## Cs4SrSn3Se9 (R3, rhombohedral)
r2SCAN+rVV10 and r2SCAN results
remark: signs depend on the cell's orientation
piezoelectric tensor component e11: -0.05 C m⁻²
piezoelectric tensor component e14: -0.03 C m⁻²
piezoelectric tensor component e15: 0.02 C m⁻²
piezoelectric tensor component e22: 0.05 C m⁻²
piezoelectric tensor component e31: 0.07 C m⁻²
piezoelectric tensor component e33: 0.10 C m⁻²

## Li7SbO6 (R3)
r2SCAN results
remark: signs depend on the cell's orientation
piezoelectric tensor component e11: 0.35 C m⁻²
piezoelectric tensor component e14: -0.09 C m⁻²
piezoelectric tensor component e15: -0.23 C m⁻²
piezoelectric tensor component e22: -0.24 C m⁻²
piezoelectric tensor component e31: -0.26 C m⁻²
piezoelectric tensor component e33: -0.20 C m⁻²

## MnFe(PO4)2 (Pmn21, orthorhombic)
r2SCAN+U and HSE06 results
remark: signs depend on the cell's orientation
piezoelectric tensor component e15: 0.03 C m⁻²
piezoelectric tensor component e24: 0.02 C m⁻²
piezoelectric tensor component e31: 0.76 C m⁻²
piezoelectric tensor component e32: 0.60 C m⁻²
piezoelectric tensor component e33: 0.44 C m⁻²

## SrLa2Se4 (I-42d, tetragonal)
r2SCAN+rVV10 and r2SCAN results
remark: signs depend on the cell's orientation
piezoelectric tensor component e14: -0.29 C m⁻²
piezoelectric tensor component e36: -0.22 C m⁻²

## zinc succinate (C2, monoclinic)
r2SCAN results
remark: signs depend on the cell's orientation
piezoelectric tensor component e34: 0.12 C m⁻²
piezoelectric tensor component e36: 0.09 C m⁻²

## CaBi2MnO6 (R3, rhombohedral)
r2SCAN+U and HSE06 results
remark: signs depend on the cell's orientation
piezoelectric tensor component e11: -1.97 C m⁻²
piezoelectric tensor component e14: -1.68 C m⁻²
piezoelectric tensor component e15: -2.28 C m⁻²
piezoelectric tensor component e22: -1.73 C m⁻²
piezoelectric tensor component e31: -2.17 C m⁻²
piezoelectric tensor component e33: -2.17 C m⁻²

## HfGeS4 (Cmc21)
r2SCAN+rVV10 and r2SCAN results
remark: signs depend on the cell's orientation
piezoelectric tensor component e15: 0.13 C m⁻²
piezoelectric tensor component e24: 0.06 C m⁻²
piezoelectric tensor component e31: -0.11 C m⁻²
piezoelectric tensor component e32: 0.03 C m⁻²
piezoelectric tensor component e33: 0.01 C m⁻²

## ferroelectric lithium niobate (R3c, rhombohedral)
r2SCAN results
remark: signs depend on the cell's orientation
piezoelectric tensor component e15: 3.73 C m⁻²
piezoelectric tensor component e22: 2.47 C m⁻²
piezoelectric tensor component e31: 0.42 C m⁻²
piezoelectric tensor component e33: 1.72 C m⁻²
measured: piezoelectric coefficient e15 3.7 C/m² (single crystal, Z-cut, standard crystal axes), piezoelectric coefficient e31 0.3 C/m² (single crystal, 299 K), piezoelectric coefficient e33 1.8 C/m² (single crystal, shock compression)

## ZnAl10O16 (R3m)
r2SCAN results
remark: signs depend on the cell's orientation
piezoelectric tensor component e15: 0.11 C m⁻²
piezoelectric tensor component e22: 0.15 C m⁻²
piezoelectric tensor component e31: 0.02 C m⁻²
piezoelectric tensor component e33: -0.07 C m⁻²

## calcium carbonate (P321, trigonal)
r2SCAN results
remark: signs depend on the cell's orientation
piezoelectric tensor component e11: 0.10 C m⁻²
piezoelectric tensor component e14: -0.25 C m⁻²

## hexagonal chromium disilicide
r2SCAN results
remark: signs depend on the cell's orientation
piezoelectric tensor component e14: -0.26 C m⁻²

## TlTbP2Se6 (P21, monoclinic)
r2SCAN+rVV10 and r2SCAN results
remark: signs depend on the cell's orientation
piezoelectric tensor component e14: 0.08 C m⁻²
piezoelectric tensor component e16: -0.07 C m⁻²
piezoelectric tensor component e21: -0.10 C m⁻²
piezoelectric tensor component e22: -0.09 C m⁻²
piezoelectric tensor component e23: -0.03 C m⁻²
piezoelectric tensor component e25: 0.08 C m⁻²

## Ru2AsP3 (Pm)
r2SCAN results
remark: signs depend on the cell's orientation
piezoelectric tensor component e31: -0.08 C m⁻²
piezoelectric tensor component e32: -0.08 C m⁻²
piezoelectric tensor component e33: -0.09 C m⁻²
piezoelectric tensor component e35: 0.00 C m⁻²

## SnGeS2 (Pmn21, orthorhombic)
r2SCAN+rVV10 and r2SCAN results
remark: signs depend on the cell's orientation
piezoelectric tensor component e15: 0.61 C m⁻²
piezoelectric tensor component e24: -0.11 C m⁻²
piezoelectric tensor component e31: 0.30 C m⁻²
piezoelectric tensor component e32: -0.08 C m⁻²
piezoelectric tensor component e33: 0.59 C m⁻²

## Ag2In2Te3S (C2, monoclinic)
r2SCAN+rVV10 and r2SCAN results
remark: signs depend on the cell's orientation
piezoelectric tensor component e14: -0.01 C m⁻²
piezoelectric tensor component e16: -0.12 C m⁻²
piezoelectric tensor component e21: -0.05 C m⁻²
piezoelectric tensor component e22: 0.06 C m⁻²
piezoelectric tensor component e23: 0.26 C m⁻²
piezoelectric tensor component e25: 0.09 C m⁻²

## cubic cesium perchlorate
r2SCAN results
remark: signs depend on the cell's orientation
piezoelectric tensor component e14: 0.03 C m⁻²